{"formula": "orthorhombic MgSiN₂", "case": "+0.8% biaxial strain in the (001) plane", "xc": "PBEsol+D3", "hole mass (harmonic mean over directions) [m_e]": 1.374}
{"formula": "Ca₃Mn₂O₈", "sg": "R-3m", "xc": "DFT (PBEsol)", "hole mass (harmonic mean over directions) [m_e]": 1.917, "largest spin moment on one atom [μB]": 1.577}
{"formula": "InGa2Al3P6", "sg": "Cm", "case": "on the lattice of InGa2Al3As6", "xc": "DFT (PBEsol)", "hole mass (harmonic mean over directions) [m_e]": 0.217}
{"formula": "GaB₃N₃P", "sg": "Pmm2", "xc": "SCAN", "remark": "doubtful", "hole mass (harmonic mean over directions) [m_e]": 0.622}
{"formula": "CsKAu2", "sg": "P4/mmm", "xc": "DFT (r2SCAN)", "hole mass (harmonic mean over directions) [m_e]": 0.190}
{"formula": "ordered W₀.₇₅Mo₀.₂₅O₃", "sg": "Amm2", "xc": "DFT (PBEsol)", "remark": "doubtful", "hole mass (harmonic mean over directions) [m_e]": 1.638}
{"formula": "ordered Mg₀.₄Zn₀.₆O", "sg": "Cm", "xc": "DFT-LDA", "remark": "doubtful", "hole mass (harmonic mean over directions) [m_e]": 0.741}
{"formula": "HAlO₂", "case": "2D sheet, +2.4% uniaxial strain in its plane, at right angles to a shortest lattice vector", "xc": "r2SCAN+D4", "remark": "doubtful: the differences between the cells may be largely numerical noise or rounding", "hole mass (harmonic mean over directions) [m_e]": 0.762}
{"formula": "Ge3N4", "sg": "P31c", "case": "+1.5% biaxial strain in the (0001) plane", "xc": "DFT-LDA", "remark": "doubtful", "hole mass (harmonic mean over directions) [m_e]": 1.309, "energy relative to the unstrained cell [meV/atom]": 5.772}
{"formula": "ordered Sn₀.₅Ge₀.₅O₂", "sg": "P2₁/c", "case": "+0.5% biaxial strain in the (001) plane", "xc": "DFT (PBE)", "hole mass (harmonic mean over directions) [m_e]": 1.532, "energy relative to the unstrained cell [meV/atom]": 0.390, "mean in-plane stress, positive in tension [GPa]": 1.435}
{"formula": "SnSi4C5", "sg": "Cm", "xc": "DFT (PBEsol)", "hole mass (harmonic mean over directions) [m_e]": 0.621}
{"formula": "Y2HfTiO7", "sg": "Cm", "case": "at 2.5 GPa", "xc": "DFT (r2SCAN)", "remark": "doubtful", "hole mass (harmonic mean over directions) [m_e]": 3.303}
{"formula": "Sc₄GeTe₇", "sg": "P-3m1", "xc": "r2SCAN+rVV10", "hole mass (harmonic mean over directions) [m_e]": 0.403}
{"formula": "ScHf2TaO8", "sg": "I-4", "xc": "DFT (PBE)", "remark": "doubtful", "hole mass (harmonic mean over directions) [m_e]": 1.694}
{"formula": "Sr2ScTaO6", "sg": "C2/c", "xc": "DFT (PBE)", "remark": "doubtful", "hole mass (harmonic mean over directions) [m_e]": 1.931}
{"formula": "ordered W₀.₂₅Mo₀.₇₅S₁.₅Se₀.₅", "sg": "Cm", "case": "+3% biaxial strain in the (100) plane", "xc": "GFN1-xTB (tight binding)", "remark": "doubtful: it relaxed to a cell whose proportions differ from the given one's by over 8%", "hole mass (harmonic mean over directions) [m_e]": 0.839, "energy relative to the unstrained cell [meV/atom]": 18.37, "mean in-plane stress, positive in tension [GPa]": 5.159}
{"formula": "Si", "sg": "C2/m", "case": "+3.6% uniaxial strain along [100]", "lab value": "unstrained Si (phase not stated): hole mass = 0.16 m_e (smallest effective mass)", "xc": "DFT (PBE)", "hole mass (harmonic mean over directions) [m_e]": 0.248, "energy relative to the unstrained cell [meV/atom]": 10.07, "uniaxial stress, positive in tension [GPa]": 4.260}
{"formula": "ordered PbZr₀.₅Ti₀.₅O₃", "sg": "P4/mmm", "xc": "r2SCAN+rVV10", "hole mass (harmonic mean over directions) [m_e]": 0.462}
{"formula": "ordered Sn₀.₅Si₀.₂₅Ge₀.₂₅O₂", "sg": "Immm", "case": "-2.25% biaxial strain in the (001) plane", "xc": "DFT (PBE)", "hole mass (harmonic mean over directions) [m_e]": 1.383}
{"formula": "HfSi₅N₈", "sg": "I-4", "xc": "AM05", "remark": "doubtful", "hole mass (harmonic mean over directions) [m_e]": 2.012}
{"formula": "ordered Cd₀.₅Hg₀.₅Br₂", "case": "2D sheet", "xc": "DFT (PBEsol)", "remark": "doubtful", "hole mass (harmonic mean over directions) [m_e]": 0.955}
{"formula": "ordered SrZr₀.₅Ti₀.₅O₃", "sg": "I4/m", "case": "-2.25% uniaxial strain along [110], other dimensions held", "xc": "DFT (PBEsol)", "remark": "doubtful", "hole mass (harmonic mean over directions) [m_e]": 2.237}
{"formula": "NaCuH2S2", "sg": "Pccm", "case": "+1% biaxial strain in the (010) plane", "xc": "DFT (r2SCAN)", "remark": "doubtful", "hole mass (harmonic mean over directions) [m_e]": 1.744}
{"formula": "rock-salt RbI", "sg": "Fm-3m", "case": "at 3 GPa", "xc": "rSCAN", "hole mass (harmonic mean over directions) [m_e]": 0.909}
{"formula": "ordered Hf₀.₅Ti₀.₅O₂", "sg": "C2/m", "case": "+1.6% biaxial strain in the (001) plane, other dimensions held", "xc": "DFT (PBEsol)", "remark": "doubtful", "hole mass (harmonic mean over directions) [m_e]": 1.862, "energy relative to the unstrained cell [meV/atom]": 7.797}
{"formula": "ordered YSc₁.₅AlIn₀.₅N₄", "sg": "Pmm2", "xc": "DFT (PBEsol)", "hole mass (harmonic mean over directions) [m_e]": 0.421}
{"formula": "GeSi₁₃", "sg": "R3m", "xc": "optB88-vdW", "hole mass (harmonic mean over directions) [m_e]": 0.228}
{"formula": "SrPbZrTiO6", "sg": "F-43m", "xc": "DFT (PBE)", "remark": "doubtful", "hole mass (harmonic mean over directions) [m_e]": 1.508}
{"formula": "InAl₅Sb₆", "sg": "P31m", "case": "+1.2% biaxial strain in the (10-10) plane", "xc": "AM05", "hole mass (harmonic mean over directions) [m_e]": 0.161, "energy relative to the unstrained cell [meV/atom]": 2.860, "mean in-plane stress, positive in tension [GPa]": 1.233}
{"formula": "ordered GeHf₀.₅Zr₀.₅O₃", "sg": "I4mm", "case": "at 6 GPa", "xc": "DFT (PBEsol)", "hole mass (harmonic mean over directions) [m_e]": 0.646}
{"formula": "monoclinic HfO2", "sg": "P21/c", "case": "-0.5% biaxial strain in the (010) plane", "xc": "DFT (PBEsol)", "remark": "doubtful", "hole mass (harmonic mean over directions) [m_e]": 2.805}
{"formula": "Pb₃SnTi₂O₉", "sg": "Pm", "xc": "DFT (PBEsol)", "remark": "doubtful", "hole mass (harmonic mean over directions) [m_e]": 0.567}